Simulation summary

HSE06 ΔSCF on r2SCAN geometries run on InGaZnO4 (amorphous, low density, 4.75 g/cm³), O atom (neighbours Ga at 1.83 Å (which has 4 O), In at 2.08 Å (5 O), Zn at 2.29 Å (5 O); 3.76 Å from the defect) at an O vacancy holding one H (charge -1; as H on metal; the missing O was bonded to 3 In; nearest metals In at 2.0 Å, In at 2.6 Å, In at 2.9 Å, Zn at 3.1 Å and In at 3.6 Å) (remark: not checked against measurements; a learned potential made the glass; metals trap two of the electrons, and in HSE06 such forms are almost never as stable as charge +1; without the cell's charged background, about 0.2 eV higher per unit of positive charge) finished: core-level O 1s binding-energy shift (relative to its element's mean in the defect-free film) = -0.86 eV
optB88-vdW//rev-vdW-DF2 run on reaction Ti(CH3CH(CH3)O)2(NH2)* + H* → Ti(CH3CH(CH3)O)(NH2)* + CH3CH(CH3)OH* on N/Ti-terminated TiN(100) (remark: this method puts whole depositions too far uphill) finished: reaction energy (each species adsorbed separately) = 1.27 eV